Calculated properties

Compound	Symmetry	System	Functional	Remark	Result
RuTi	Pm-3m	iridium at the ruthenium position, rich limits from the elemental reference phases or the onset of spontaneous vacancy formation, neglecting secondary compound phases	DFT-r2SCAN	not checked against measurements	heat of solution of bulk iridium at the Ru-rich limit -0.44 eV; heat of solution of bulk iridium at the Ti-rich limit -2.14 eV
2H-MoTe2 (P63/mmc) doped on the Te site to N/(N + Te) = 6.25% (1.6×10²¹ cm⁻³)	-	layered bulk, periodic dopants (q = 0), undoped r2SCAN+rVV10 cell, w/o SOC	HSE06 on r2SCAN+rVV10 geometries	not checked against measurements	ratio of doped to undoped valence-band velocity, folding-corrected, at the level for one hole per dopant 0.91; spectral weight remaining in the unfolded VB where the Fermi level would lie for one hole per dopant 58 %; N contribution to the valence band at the one-hole-per-dopant level 0.4 %; share of the band on the replaced atom before doping, valence band, at the level that one hole per dopant would reach 1.2 %